Computed values

ScHf4N5 [Immm], (103) surface by r2SCAN meta-GGA → work function Φ 2.4 eV
Ca2Pd3 [Cmce], (011) surface by r2SCAN meta-GGA → work function Φ 3.1 eV